Computed values

Within HSE06, an O-vacancy defect with H and F added, near the a-HfO2/a-SiO2 heterointerface (z = 0.3 Å into amorphous HfO2, with z = 0 at interface 1) (remark: one site in one model; a lower structure may be missing; not checked against measurements) is found to have a reaction energy for passivation with H2 and F2 molecules as sources and sinks of atoms (negative if exothermic), E_F at mid-gap of amorphous HfO2 of -4.57 eV and a defect passivation reaction energy with HF, exothermic negative, E_F at midgap of amorphous HfO2 of -1.66 eV.